MnAuNiAl [Pmmm], using the MnRhNiAl cell parameters | rMS-RPBEl | net moment: 1.0 μB/atom